Within r2SCAN, ZrTaB2 (Amm2, #38) is found to have a mean Zr Bader volume of 12.6 Å^3, a mean Ta Bader volume of 15.3 Å^3 and a mean B Bader volume of 10.7 Å^3.
Within r²SCAN+rVV10, Ag2ZnI3Br (Pmn21, #31) is found to have a mean Ag Bader volume of 24.8 Å^3, a mean Zn Bader volume of 15.1 Å^3, a mean I Bader volume of 43.8 Å^3 and a mean Br Bader volume of 35.7 Å^3.